PBEsol predicts that AgNCO (space group R3m) (constrained to the NaNCO lattice) has a CBM effective mass of 0.69 m0.
rVV10 predicts that C₄Br₂F₆Te (space group C2/c) (at a pressure of 6 GPa) has a CBM effective mass of 2.75 m0.
PBEsol gives Ruddlesden–Popper Ba₃Hf₂S₇ (space group I4/mmm) ([110]–[001] shear strain: +3.6%) a CBM effective mass of 0.23 m0.
SCAN gives PbNi₂Br₆ (space group P-31m) (remark: doubtful) a CBM effective mass of 1.97 m0.
HSE06 predicts that K₃AlF₆ (tripotassium hexafluoroaluminate) (space group I4/m) has a CBM effective mass of 0.55 m0.
HISS gives C₁₀H₃Br₂Cl₂IN₂ (space group P1) (remark: doubtful) a CBM effective mass of 4.09 m0.
r2SCAN predicts that Ba₂Ag₂ZnO₂Te₂ (space group I4/mmm) has a CBM effective mass of 0.12 m0.
mBEEF predicts that Na₂InBiI₆ (space group R3) has a CBM effective mass of 0.85 m0.
LDA gives C12H24N2S2 (space group P-1) (at 1.5 GPa) a CBM effective mass of 3.22 m0.
TASK gives TlInF₆ (space group R-3) a CBM effective mass of 0.66 m0.
LDA predicts that C₆Cl₈O₄ (space group P-1) has a CBM effective mass of 6.91 m0.
PBEsol gives B₆As (boron subarsenide) (space group R-3m) ([0001]–[11-20] shear strain: +1.5%) a CBM effective mass of 0.34 m0.